a-InGaZnO4, O atom (neighbours Ga at 2.07 Å (which has 5 O), In at 2.09 Å (5 O), In at 2.13 Å (6 O), Zn at 2.27 Å (5 O)), defect-free, quenched sample 7, rearranged to a lower form, 1 eV broadening, energy scale calibrated to ZnO's measured peak by LAK with a full core hole on r2SCAN geometries (remark: such values missed their lab check; a learned potential made the glass) → leading-edge position of the O K-edge XAS at σ_abs = 0.25 Mb 531.19 eV, normalized first moment of the O K-edge XAS spectrum over 528–548 eV 538.30 eV, E_peak (O K-edge XAS, peak 1 of 2) 533.0 eV, energy of the 2nd of 2 maxima in the oxygen K-edge X-ray absorption spectrum 539.0 eV
diamond cubic elemental silicon [No. 227], nearest-neighbor In_Si–V_Si pair, charge -1, spin 1, about D3d symmetry, nucleus: Si with 4 Si at 2.35 to 2.36 Å, 3.91 Å from the atom with the most spin, mean of 12 alike by DD-PBE0 on HSE06 geometries (remark: rough, as it's sensitive to the k-mesh; the isotropic part lacks core polarization) → ²⁹Si a_iso -4.33 MHz, ²⁹Si anisotropic hyperfine parameter b (with A∥ = a + 2b) -1.30 MHz
gaseous YH(OEt)2, name: diethoxohydridoyttrium by r2SCAN-D4//ωB97X-D3(BJ) (remark: not checked against measurements) → VIE 8.14 eV, adiabatic ionization potential 8.00 eV, vertical electron affinity 0.48 eV, adiabatic electron affinity (AEA) 0.68 eV, E(neutral) − E(anion) at the anion's equilibrium geometry 0.78 eV
amorphous In-Ga-Zn oxide (In:Ga:Zn = 10:1:1), O atom (bonded to 3 In and 1 Zn; 3.64 Å from the defect) at interstitial H (charge -1; as a hydroxyl; nearest metals In at 2.6 Å, Ga at 2.7 Å, In at 2.7 Å, In at 3.1 Å and Zn at 3.2 Å) by LAK on r2SCAN geometries (remark: such values missed their lab check; a learned potential made the glass; metals trap two of the electrons, and in HSE06 such forms are almost never as stable as charge +1; includes a lasting rearrangement of the glass; the sign means little, as η is near 1) → NQCC C_Q for ¹⁷O -2.01 MHz
F⁻-induced Ge-Ge bond breaking in GeF3-GeH3 (a germanium cluster model) in water, 3 further explicit waters, etchant at 1 mol/L, an alternative to the lowest path found, associative path by LC-ωPBE-D3(BJ)/SMD//B3LYP-D4 (remark: this method missed its lab check; rough, as a constrained structure stands in for a saddle; ωB97M-V's barriers for Ge and SiGe are far above those from measured etch rates) → activation free energy at 25 °C (largest rise from the reactants or any earlier minimum) 157.5 kJ mol⁻¹
zinc-blende gallium monoarsenide [No. 216], nearest-neighbor N_As–Si_Ga pair, charge -1, atom: Ga with 1 N at 1.96 Å and 3 As at 2.44 to 2.54 Å, 2.0 Å from the defect by r²SCAN → QTAIM atomic charge of Ga in the ground state 0.92 e, change in Ga Bader charge relative to the perfect crystal 0.25 e
[Te(OH)6] in water, octahedral, singlet by ωB97M-V/SMD//B3LYP-D4 with no outer waters → partial charge on Te from IAO population analysis 2.83 e, mean IAO partial charge on the OH ligands -0.47 e, partial charge on the most positive H atom from intrinsic atomic orbital analysis 0.418 e
isolated neutral Mo–Ru diatomic system, lowest electronic state found, relative to the separate atoms by scalar-relativistic PBE0 (remark: not checked against measurements) → pair potential V(r) at r = 1.3 Å 35.21 eV, pair potential V(r) at r = 1.4 Å 18.63 eV, pair potential V(r) at r = 1.5 Å 8.716 eV, pair potential V(r) at r = 1.6 Å 2.991 eV, pair potential V(r) at r = 1.8 Å -1.650 eV, pair potential V(r) at r = 2 Å -2.213 eV
gas-phase addition pathway from Nb((CH3)3CN)(N(CH3)2)3 + NH3 to Nb((CH3)3CNH)(N(CH3)2)3(NH2) by ωB97X-D3(BJ) → reaction entropy change ΔS at 298 K and a pressure of 1 bar -159.2 J/(mol K), zero-point energy correction to the reaction enthalpy 10.6 kJ mol⁻¹
clean Ru(0001) vs. amorphous TiO2 with 4.1 OH/nm², initial uptake of bis(ethylcyclopentadienyl)ruthenium after the inhibitor butanal (100 Pa; a full layer wherever it stays), precursor at 10 Pa by transition-state theory on optB88-vdW//r2SCAN+rVV10 (no better than guessing on published processes) (remark: r2SCAN+rVV10 missed its lab check on sticking probabilities; first steps on ideal surfaces, not a film's selectivity; one patch of a glass that a learned potential made; this approach missed its lab check on selectivity; uptake on Ru(0001) is rough; uptake on TiO2 is rough) → log10 of the uptake rate ratio of Ru(0001) to TiO2 at 250 °C -0.6, log10 of the uptake rate ratio of Ru(0001) to TiO2 at 350 °C -1.2
substitutional aluminum on the hafnium site in a monoclinic HfO2(010) capacitor with two W(110) electrodes and 5.6 extra oxygen atoms per square nanometer, 10.6 Å from the electrode's outer plane at interface 2, in the monoclinic HfO2, at a site bonded to 7 O, 9.4×10¹³ per cm² by LAK (remark: one site in one model; includes a wider rearrangement of the stack; not checked against measurements) → ΔH_f at the electrode Fermi level vs. fcc Al and hcp Hf 2.34 eV
polar o-phase (Pca21) Hf0.5Zr0.5O2 (110) film with 3 layers of metal ions and vacuum on both sides, polar axis c, Hf and Zr in alternate planes, bare by r2SCAN+rVV10 (remark: not checked against measurements; it may have no barrier to the lower form; only metastable) → mean cation q_Bader (cation layer 1 from the higher-E_vac face) 2.58 e, mean cation q_Bader (cation layer 2 from the higher-E_vac face) 2.65 e, mean cation q_Bader (cation layer 3 from the higher-E_vac face) 2.58 e